Compound; Symmetry; Functional; Result
LaOs2Al2B; P4/mmm; DFT-r2SCAN; "La-5d N(EF) per eV per La atom 0.45; La-4f N(EF) per eV per La atom 0.062; Os-5d N(EF) per eV per Os atom 0.42; Al-3p N(EF) per eV per Al atom 0.17; B-2p N(EF) per eV per B atom 0.024"
hafnium zirconium phosphide (HfZr2P); Cmcm, orthorhombic; DFT-r2SCAN; "Hf-5d N(EF) per eV per Hf atom 1.04; Zr-4d N(EF) per eV per Zr atom 0.97; P-3p N(EF) per eV per P atom 0.093"
Sc-Zn compound ScZn3; Fm-3m, cubic; DFT-r2SCAN; "Sc-3d N(EF) per eV per Sc atom 0.65; Zn-3d N(EF) per eV per Zn atom 0.008"
Ba-Rh compound BaRh; Pnma, orthorhombic; DFT-r2SCAN; "Ba-5d N(EF) per eV per Ba atom 0.15; Rh-4d N(EF) per eV per Rh atom 0.63"
magnesium vanadium germanide (MgVGe); P4/nmm, tetragonal; DFT-r2SCAN; "V-3d N(EF) per eV per V atom 0.21; Ge-4s N(EF) per eV per Ge atom 0.003; Ge-4p N(EF) per eV per Ge atom 0.058"
yttrium zinc nitride (Y3ZnN); Pm-3m, cubic; DFT-r2SCAN; "Y-4d N(EF) per eV per Y atom 0.55; Zn-3d N(EF) per eV per Zn atom 0.009; N-2p N(EF) per eV per N atom 0.011"
La3YMg4; P4/mmm; DFT-r2SCAN; "La-5d N(EF) per eV per La atom 1.30; La-4f N(EF) per eV per La atom 0.11; Y-4d N(EF) per eV per Y atom 1.24"
Ba-Au-Zn-Ga compound Ba2Au4ZnGa3; P-4m2, tetragonal; DFT-r2SCAN; "Ba-5d N(EF) per eV per Ba atom 0.85; Au-5d N(EF) per eV per Au atom 0.11; Zn-3d N(EF) per eV per Zn atom 0.009; Ga-4s N(EF) per eV per Ga atom 0.067; Ga-4p N(EF) per eV per Ga atom 0.95"
palladium tin antimonide (Pd4SnSb3); Imm2, orthorhombic; DFT-r2SCAN; "Pd-4d N(EF) per eV per Pd atom 0.20; Sn-5s N(EF) per eV per Sn atom 0.097; Sn-5p N(EF) per eV per Sn atom 0.33; Sb-5s N(EF) per eV per Sb atom 0.072; Sb-5p N(EF) per eV per Sb atom 0.42"
MoPt3; Pmmn; DFT-r2SCAN; "Mo-4d N(EF) per eV per Mo atom 1.17; Pt-5d N(EF) per eV per Pt atom 0.46"
lanthanum cobalt silicide (La2Co12Si7); P-6, hexagonal; DFT-r2SCAN; "La-5d N(EF) per eV per La atom 0.63; La-4f N(EF) per eV per La atom 0.084; Co-3d N(EF) per eV per Co atom 0.77; Si-3p N(EF) per eV per Si atom 0.28"
Co-Rh compound CoRh5; P4/mmm, tetragonal; DFT-r2SCAN; "Co-3d N(EF) per eV per Co atom 0.87; Rh-4d N(EF) per eV per Rh atom 1.13"
Co-Ni-Rh compound CoNi6Rh2; C2/m, monoclinic; DFT-r2SCAN; "Co-3d N(EF) per eV per Co atom 1.00; Ni-3d N(EF) per eV per Ni atom 0.99; Rh-4d N(EF) per eV per Rh atom 1.00"
strontium nickel zirconium sulfide (Sr2Ni2ZrS5); C2/m, monoclinic; DFT-r2SCAN; "Sr-4d N(EF) per eV per Sr atom 0.046; Ni-3d N(EF) per eV per Ni atom 0.95; Zr-4d N(EF) per eV per Zr atom 0.47; S-3p N(EF) per eV per S atom 0.17"
titanium niobium carbide (TiNbC); P3m1, trigonal; DFT-r2SCAN; "Ti-3d N(EF) per eV per Ti atom 0.80; Nb-4d N(EF) per eV per Nb atom 0.65; C-2p N(EF) per eV per C atom 0.071"
tantalum arsenide (TaAs); I41md, tetragonal; DFT-r2SCAN; "Ta-5d N(EF) per eV per Ta atom 0.081; As-4s N(EF) per eV per As atom 0.00; As-4p N(EF) per eV per As atom 0.007"
Y5Sn13; Immm; DFT-r2SCAN; "Y-4d N(EF) per eV per Y atom 0.45; Sn-5s N(EF) per eV per Sn atom 0.045; Sn-5p N(EF) per eV per Sn atom 0.28"
Hf-Zr-Ti compound Hf2Zr2Ti3; C2/m, monoclinic; DFT-r2SCAN; "Hf-5d N(EF) per eV per Hf atom 0.84; Zr-4d N(EF) per eV per Zr atom 0.89; Ti-3d N(EF) per eV per Ti atom 1.10"
Rh-Pt-Ga compound RhPt3Ga; Cmcm, orthorhombic; DFT-r2SCAN; "Rh-4d N(EF) per eV per Rh atom 1.41; Pt-5d N(EF) per eV per Pt atom 0.76; Ga-4s N(EF) per eV per Ga atom 0.072; Ga-4p N(EF) per eV per Ga atom 0.092"
Zr2TiCo3; Imma; DFT-r2SCAN; "Zr-4d N(EF) per eV per Zr atom 0.69; Ti-3d N(EF) per eV per Ti atom 0.70; Co-3d N(EF) per eV per Co atom 0.20"
calcium yttrium magnesium oxide (CaY2MgO); P4/mmm, tetragonal; DFT-r2SCAN; "Ca-3d N(EF) per eV per Ca atom 0.75; Y-4d N(EF) per eV per Y atom 1.33; O-2p N(EF) per eV per O atom 0.015"
Th-Co-Tl compound Th6CoTl2; P-62m, hexagonal; DFT-r2SCAN; "Th-6d N(EF) per eV per Th atom 0.84; Th-5f N(EF) per eV per Th atom 0.34; Co-3d N(EF) per eV per Co atom 0.54; Tl-6s N(EF) per eV per Tl atom 0.035; Tl-6p N(EF) per eV per Tl atom 0.42"
Li-Zn-Sn compound Li2ZnSn; Fm-3m, cubic; DFT-r2SCAN; "Zn-3d N(EF) per eV per Zn atom 0.009; Sn-5s N(EF) per eV per Sn atom 0.034; Sn-5p N(EF) per eV per Sn atom 0.72"
titanium vanadium sulfide (Ti2VS4); C2/m, monoclinic; DFT-r2SCAN; "Ti-3d N(EF) per eV per Ti atom 0.80; V-3d N(EF) per eV per V atom 0.25; S-3p N(EF) per eV per S atom 0.063"
La-Rh-Ga compound La3Rh4Ga4; I-43m, cubic; DFT-r2SCAN; "La-5d N(EF) per eV per La atom 0.79; La-4f N(EF) per eV per La atom 0.11; Rh-4d N(EF) per eV per Rh atom 0.44; Ga-4s N(EF) per eV per Ga atom 0.055; Ga-4p N(EF) per eV per Ga atom 0.50"
Mg-In-Sn compound Mg2In2Sn; C2/c, monoclinic; DFT-r2SCAN; "In-5s N(EF) per eV per In atom 0.11; In-5p N(EF) per eV per In atom 0.47; Sn-5s N(EF) per eV per Sn atom 0.079; Sn-5p N(EF) per eV per Sn atom 0.36"
chalcopyrite CuInSe2; I-42d, tetragonal; DFT-r2SCAN; "Cu-3d N(EF) per eV per Cu atom 0.004; In-5s N(EF) per eV per In atom 0.00; In-5p N(EF) per eV per In atom 0.00; Se-4p N(EF) per eV per Se atom 0.002"
HoAl3; Pm-3m; DFT-r2SCAN; "Ho-5d N(EF) per eV per Ho atom 0.42; Al-3p N(EF) per eV per Al atom 0.17"
gallium tin telluride (GaSn5Te6); C2/m, monoclinic; r²SCAN+rVV10; "Ga-4s N(EF) per eV per Ga atom 0.39; Ga-4p N(EF) per eV per Ga atom 0.087; Sn-5s N(EF) per eV per Sn atom 0.13; Sn-5p N(EF) per eV per Sn atom 0.13; Te-5s N(EF) per eV per Te atom 0.016; Te-5p N(EF) per eV per Te atom 0.31"
Li-Ca-Yb-Pb compound Li3Ca2YbPb3; P-6m2, hexagonal; DFT-r2SCAN; "Ca-3d N(EF) per eV per Ca atom 0.20; Yb-5d N(EF) per eV per Yb atom 0.23; Yb-4f N(EF) per eV per Yb atom 3.23; Pb-6s N(EF) per eV per Pb atom 0.007; Pb-6p N(EF) per eV per Pb atom 0.41"
SrPd3; R-3m; DFT-r2SCAN; "Sr-4d N(EF) per eV per Sr atom 0.14; Pd-4d N(EF) per eV per Pd atom 0.97"
tantalum vanadium telluride (TaVTe3); C2/m, monoclinic; r²SCAN+rVV10; "Ta-5d N(EF) per eV per Ta atom 0.14; V-3d N(EF) per eV per V atom 0.32; Te-5s N(EF) per eV per Te atom 0.003; Te-5p N(EF) per eV per Te atom 0.047"